Computed values

gas-phase dissociation RhCp(NMe3)⁻ → Rh(NMe3)⁻ + Cp by ωB97M-V//ωB97X-D3(BJ) (remark: not checked against measurements; a ground state's spin is unsure; the ion is at best metastable; a dipole-bound anion wouldn't show in this basis) -> dissociation energy at 0 K 3.30 eV
the gas-phase dissociation VMe⁺ → V + CH3⁺ by ωB97M-V//ωB97X-D3(BJ) (remark: not checked against measurements; a structure keeps a stray imaginary mode; a ground state's spin is unsure) -> dissociation energy at 0 K 5.28 eV
gas-phase dissociation Ru(allyl)Br(CO)⁺ → Ru(allyl)(CO) + Br⁺ by ωB97M-V//ωB97X-D3(BJ) (remark: not checked against measurements) -> dissociation energy at 0 K 6.88 eV
the gas-phase dissociation AlCl(NEt2)⁻ → AlCl + NEt2⁻ by ωB97M-V//ωB97X-D3(BJ) (remark: not checked against measurements) -> dissociation energy at 0 K 2.86 eV
the gas-phase dissociation 1-C4F8⁺ → CF2CFCF2CF2 + F⁺, parent molecule: octafluoro-1-butene by ωB97M-V//ωB97X-D3(BJ) (remark: not checked against measurements) -> dissociation energy at 0 K 12.58 eV
loss of PF3⁺ from gaseous IrH(PF3)2⁺ to leave neutral IrH(PF3) by ωB97M-V//ωB97X-D3(BJ) (remark: not checked against measurements) -> dissociation energy at 0 K 5.50 eV
the gas-phase dissociation AlBrI2⁻ → AlI2 + Br⁻ by ωB97M-V//ωB97X-D3(BJ) (remark: not checked against measurements) -> dissociation energy at 0 K 2.49 eV
the gas-phase dissociation SnMe(vinyl)⁺ → SnMe⁺ + C2H3 by ωB97M-V//ωB97X-D3(BJ) (remark: not checked against measurements) -> dissociation energy at 0 K 1.81 eV
the gas-phase dissociation TiCpCl3⁻ → TiCpCl2 + Cl⁻ by ωB97M-V//ωB97X-D3(BJ) (remark: not checked against measurements) -> dissociation energy at 0 K 2.22 eV
gas-phase dissociation AlCpCl2⁻ (rearranged) → AlCpCl⁻ (rearranged) + Cl by ωB97M-V//ωB97X-D3(BJ) (remark: not checked against measurements) -> dissociation energy at 0 K 3.56 eV
the gas-phase dissociation Ga(GeH3)Cl2⁺ → Ga(GeH3)Cl + Cl⁺ by ωB97M-V//ωB97X-D3(BJ) (remark: not checked against measurements) -> dissociation energy at 0 K 7.61 eV
gas-phase dissociation GaMe2Ph⁺ → GaMePh + CH3⁺ by ωB97M-V//ωB97X-D3(BJ) (remark: not checked against measurements) -> dissociation energy at 0 K 4.52 eV